Calculated properties

* BaAu<sub>2</sub> (space group P6/mmm): HSE (remark: doubtful) mean magnitude of the group velocity on the Fermi surface 8.261 10⁵ m/s
* TaCo<sub>2</sub>Ni (space group P4/mmm), fixed TaRh<sub>2</sub>Ni cell: GGA-PBEsol (remark: without LO-TO splitting) top zone-centre optical mode 188 cm⁻¹
* TiSi<sub>2</sub>C<sub>3</sub> (space group P3m1), fixed TaSi<sub>2</sub>C<sub>3</sub> cell: HSE theoretical minimum direct energy gap 1.988 eV
* full-Heusler Ba<sub>2</sub>AuSb: PBEsol+D3 volume per atom 33.0 Å³/atom
* YPdCu<sub>2</sub> (space group Fm-3m): SCAN+rVV10 heat of formation -0.33 eV/atom
* SrSnF6 (space group P312): r2SCAN+D3(BJ)-ATM volume per atom 16.8 Å³/atom
* CaScSb (space group P4/nmm): HSE12s density of states within about 0.2 eV of the Fermi energy 0.427 states/eV per atom
* Nb<sub>2</sub>SiC (space group P6<sub>3</sub>/mmc): r²SCAN ρ(300 K) 18.7 μΩ cm
* MnBi<sub>2</sub>O<sub>6</sub> (space group P-31m): GGA-PBEsol (remark: not the ground state) net magnetic moment μ 0.29 μ_B/atom
* Mg<sub>2</sub>Zn<sub>3</sub>Al (space group R-3m): PET-OMAD-S (machine-learned potential) incompressibility 67 GPa
* ordered AlP<sub>0.4</sub>Sb<sub>0.2</sub>As<sub>0.4</sub> (space group C2): r²SCAN orientationally averaged effective hole mass (harmonic average) 0.357 m₀, highest Gamma-point phonon wavenumber of the calculated cell 414.7 cm⁻¹, energy of mixing ΔE<sub>mix</sub> (reference states: Al<sub>5</sub>P<sub>2</sub>As<sub>3</sub> and Al<sub>5</sub>P<sub>2</sub>Sb<sub>3</sub>, both in space group C2) 10.38 meV atom⁻¹
* HfSiO<sub>4</sub> (space group I4<sub>1</sub>/amd): r2SCAN0 theoretical minimum direct energy gap 8.895 eV